Simulation summary

## CdAg₂GeS₄ (Pna2₁, no. 33)
r²SCANh results
magnetic moment per atom: 0.0 Bohr magnetons per atom

## strontium bismuth oxide (SrBi₂O₆) (P-31m, no. 162), (0001) surface
r2SCAN meta-GGA results
γ_surf: 0.7 J m⁻²

## Li-Rh-Cu-In compound LiRh₃Cu₄In₈ (Pm-3m, no. 221), (1 1 0) surface
r2SCAN meta-GGA results
non-dissociative CO₂ adsorption energy with the r2SCAN functional: -0.94 eV

## sodium strontium tantalum oxide (Na₃SrTa₄O₁₂) (Im-3, no. 204)
r2SCAN meta-GGA results
magnetic moment per atom: 0.0 Bohr magnetons per atom

## Mg2ZnO3 (Immm), (001) surface
r2SCAN meta-GGA results
γ_surf: 1.0 J m⁻²

## strontium yttrium silicide (SrY₃Si₄) (Pmmn, no. 59)
r²SCAN+rVV10 results
volume per atom: 23 Å³ per atom

## cadmium zinc tin nitride (CdZnSn₂N₄) (Pc, no. 7)
HSE06 hybrid DFT results
calculated bandgap energy: 1.1 eV

## beryllium molybdenum nitride (BeMo₂N₄) (P6₃/mmc, no. 194)
r2SCAN meta-GGA results
E_f: -0.4 eV atom⁻¹